## Au (Fm-3m), Na migration by the vacancy mechanism, on Au's site, paired with a vacancy of Au
r2SCAN meta-GGA results
Q_Bader(Na), lowest-energy state: 0.80 e
magnetic moment of Na in the lowest-energy state: 0 μB
relaxation volume in the lowest-energy state: -5.6 Å³
d_min(Na-Au) in the lowest-energy configuration: 2.91 angstrom

## molybdenum phosphide (P-6m2), Mo-site Na (NaMo)
r2SCAN meta-GGA results
partial charge on sodium from Bader analysis: 0.78 e
local magnetic moment on Na: 0 μB
defect relaxation volume: 6.7 Å³
d_min(Na-P): 2.55 angstrom
d_min(Na-Mo): 3.18 angstrom